Computed values

HSE06 predicts that FeLiF6 (R-3) has a largest on-site spin moment of 2.595 μ_B. BEEF-vdW predicts that InMo4B2P (P-6m2) has a near-Fermi-level density of states (DOS, window half-width ≈ 0.2 eV) of 0.498 states/eV per atom. EAM (force field) gives AlW3Mo4 (Pmmm) an arithmetic mean of the Voigt and Reuss shear moduli of 107.5 GPa, a Young's modulus (Voigt–Reuss–Hill average) of 280.1 GPa, a Poisson's ratio (Voigt–Reuss–Hill average) of 0.302, a polycrystalline longitudinal sound velocity of 5.523 km/s, a transverse acoustic velocity vT in polycrystalline form of 2.939 km/s and a θD^el of 387.6 K. PBEsol predicts that MgCd4S4Se (R3m) (+1.6% biaxial strain in the (11-20) plane) has a cell volume per atom of 25.3 Å3/atom.